TiTe3 in #11, +3% strain along [100], no Poisson relaxation
functional: r2SCAN+D3(BJ)
mean distance to the nearest neighbour: 2.809 Å
shortest distance from Te to its first shell of neighbours: 2.799 Å
longest distance from Te to its first shell of neighbours: 3.486 Å

SiGe in #164
functional: PET-OMAD-S (machine-learned potential)
lowest optical phonon at the zone centre (negative if imaginary): 60.05 cm⁻¹

Ba3Mn2FeO9 in #156
functional: MACE-MPA-0 (machine-learned potential)
remark: doubtful; without LO-TO splitting
highest zone-center phonon: 404 cm⁻¹

CdSnSb2 in Pmm2
functional: r²SCAN
density: 5.636 g/cm³
mean distance to the nearest neighbour: 2.818 Å

Ba4MgO5 in I4/m
functional: rSCAN
volume: 18.7 Å³ per atom

Cu4SnGeTe6 in Cm
functional: LDA
calculated band gap: 0.00 eV

CaCdPH in #186, +2% biaxial strain parallel to (0001)
functional: HSE
lattice constant a: 4.334 Å
lattice constant c: 9.652 Å
density: 3.902 g/cm³
mean distance to the nearest neighbour: 2.228 Å
shortest distance from P to its first shell of neighbours: 2.611 Å
longest distance from P to its first shell of neighbours: 2.611 Å

Sc2SiS in #166
functional: GGA-PBEsol
density of states within about 0.2 eV of the Fermi level: 0.363 states/eV per atom
mean Fermi velocity: 3.951 10⁵ m/s

V10Si6C in #162, with the lattice vectors of Mo10Si6C
functional: r²SCAN
mean distance to the nearest neighbour: 2.356 Å
mean distance from the V site to its first shell of neighbours: 2.483 Å

Cr4NbGa3 in #139
functional: PET-OMat-S (machine-learned potential)
shear modulus (Hill average): 77.60 GPa
Young's modulus (Hill average): 196.2 GPa
elastic constant C11: 251.2 GPa
elastic constant C12: 64.51 GPa
elastic constant C13: 98.54 GPa
elastic constant C33: 224.5 GPa

Ti6Ga2N in #225
functional: r²SCAN
density of states within about 0.2 eV of the Fermi level: 1.258 states/eV per atom

PbTe in #194, uniaxial [0001] strain of +2%
functional: r²SCAN
median energy of the optical transitions: 2.639 eV
energy relative to the unstrained cell: 2.294 meV/atom
uniaxial stress, positive in tension: 1.041 GPa

NbWCo9Cu in #160
functional: r²SCAN
elastic constant C13: 134.0 GPa
elastic constant C33: 391.8 GPa
elastic constant C44: 88.00 GPa
largest spin moment on one atom: 1.636 μB
Poisson's ratio (Hill average): 0.320
longitudinal speed of sound in a polycrystal: 5.814 km/s

Ti2V2C3 in #160, external pressure of 3 GPa
functional: WC
density of states within about 0.2 eV of the Fermi level: 0.479 states/eV per atom

Ba3Pb5O8 in #107
functional: GGA-PBEsol
volume: 19.5 Å³ per atom

CuGe2 in #12
functional: GGA-PBEsol
density: 7.190 g/cm³
mean distance to the nearest neighbour: 2.513 Å
lattice constant a: 9.178 Å
lattice constant b: 3.727 Å
lattice constant c: 6.876 Å
β of the conventional cell: 124.9 °

Cu2Cr3SbSe8 in R-3m, spins 120° order
functional: HSE
largest spin moment on one atom: 3.012 μB

Cs2AuIrCl6 in #225
functional: SevenNet-l3i5 (machine-learned potential)
remark: without LO-TO splitting
highest zone-center phonon: 242 cm⁻¹

Ti6AuIn in #200, external pressure of 1.5 GPa
functional: HSE
volume: 16.9 Å³ per atom

Be5Fe in #216, (111)-layered antiferromagnetic order
functional: r²SCAN
magnetic moment: 0.00 μB per atom

Sc2RuFeO6 in #123
functional: GGA-PBEsol
density of states within about 0.2 eV of the Fermi level: 0.722 states/eV per atom
spin polarisation near the Fermi level: -55.53 %
largest spin moment on one atom: 1.824 μB

ZrTa2Fe3 in P4/mmm, spins alternating (100) planes
functional: r²SCAN
volume: 14.9 Å³ per atom

Ti2Mo2C3 in R-3m, on the lattice of Zr2Mo2C3
functional: r²SCAN
density of states within about 0.2 eV of the Fermi level: 0.552 states/eV per atom

Al3Ga4N4As3 in #44
functional: revTPSS
density of states within about 0.4 eV of the Fermi level: 0.102 states/eV per atom